DFT results

According to r2SCAN, orthorhombic RbTl2CoO3 (Pmmn, #59) has a magnetic moment of 0.00 μB per atom.
According to PBEsol, thiospinel MgCr2S4 (with the lattice vectors of CdCr2S4) has a magnetic moment of 0.86 μB per atom.
According to LDA, V3Se4 (C2/m) has a magnetic moment of 0.28 μB per atom.
According to PBEsol, cubic Ba2PrSbO6 (Fm-3m, #225) (under biaxial strain of +1.6% in the (110) plane) has a magnetic moment of 0.20 μB per atom.
According to LDA, tetragonal NiCl2 (P4_2nm, #102) has a magnetic moment of 0.00 μB per atom.
According to PBEsol, tetragonal Sr2MnO4 (I4/mmm, #139) (-1% [110] uniaxial strain) has a magnetic moment of 0.00 μB per atom.
According to r2SCAN, Na4IrO4 (I4/m) has a magnetic moment of 0.04 μB per atom.
At the PBEsol level, monoclinic Co2PdFe (P2_1/m, #11) (under biaxial strain of -0.75% in the (001) plane) shows a magnetic moment of 1.56 μB per atom.
At the LDA level, L12 Ni3Fe (Pm-3m) (-1.5% biaxial strain in the (001) plane) shows a magnetic moment of 1.17 μB per atom. In the lab, unstrained Ni3Fe (Cu3Au type, Pm-3m) shows a saturation moment per atom of 1.2 μB (ordered, approximate).
At the PBE level, cubic ordered MnHg0.5Cd0.5 (Fm-3m, #225) (+2.4% [111] uniaxial strain) shows a magnetic moment of 0.00 μB per atom.
According to LAK, orthorhombic TiIrCoAl (Pmmm, #47) has a magnetic moment of 0.25 μB per atom.
At the r2SCAN level, monoclinic Na2Mn2TeO6 (C2/m, #12) shows a magnetic moment of 0.00 μB per atom.